At the r2SCAN level, Co3Ni (P63/mmc) shows an E_AFM − EFM at the same geometry of 132.7 meV per magnetic atom, a change in ferromagnetic stabilization energy per 1% increase in volume of -1.36 meV per magnetic atom, a relative volume excess of the ferromagnetic state over the antiparallel spin state of -0.91 % and a ratio of magnetic moment magnitudes, parallel to antiparallel spin order of 1.06.
According to r2SCAN, Co4Ge (R-3m) has an E_AFM − EFM at the same geometry of 74.7 meV per magnetic atom, a change in ferromagnetic stabilization energy per 1% increase in volume of -1.36 meV per magnetic atom, a relative volume excess of the ferromagnetic state over the antiparallel spin state of -0.77 % and a ratio of magnetic moment magnitudes, parallel to antiparallel spin order of 1.01.